An In atom (bonded to 5 O; 3.83 Å from the defect) at an O vacancy holding two H (charge 0; as two H on metals; the missing O was bonded to 3 In and 1 Ga; nearest metals In at 2.1 Å, Ga at 2.2 Å, In at 2.4 Å, In at 2.4 Å and Ga at 3.7 Å) in amorphous InGaZnO_x (In/Ga/Zn molar ratio 3/2/1) was studied in r²SCAN (remark: not checked against measurements; a learned potential made the glass; with the core hole its sign may differ), where its initial-state In 1s binding-energy shift (relative to its element's mean in the defect-free film) equals -0.37 eV and its initial-state In 1s binding-energy shift (relative to the same atom without the defect) equals -0.13 eV.
The removal of one surface atom as SiF4(g) on α-quartz SiO2(10-10) with 7.6 vicinal silanols per nm², after adsorbing 4.6 HF per nm² (1.31 nm² cell) was studied in rev-vdW-DF2//r2SCAN+rVV10 (remark: not checked against measurements; an upper bound), where its removal energy (at the easiest site found, with any ligands taken from the surface) equals 2.77 eV.